DFT results

Within PBEsol, tetragonal Al5CuCo2Ru2 (P4/mmm) is found to have a frequency of the lowest Γ-point optical mode (negative values denote imaginary frequencies) of 86.84 cm⁻¹.

trigonal GaB3N3P (P3m1) was studied in PBEsol, where its frequency of the lowest Γ-point optical mode (negative values denote imaginary frequencies) equals 146.1 cm⁻¹.

Within Stillinger-Weber (force field), monoclinic Zn3Hg2S4Se (Cm) is found to have a frequency of the lowest Γ-point optical mode (negative values denote imaginary frequencies) of 56.99 cm⁻¹.

Within PET-OMAD-S (machine-learned potential), monoclinic Ga2Au5Ge2 (C2/m) is found to have a frequency of the lowest Γ-point optical mode (negative values denote imaginary frequencies) of 37.86 cm⁻¹.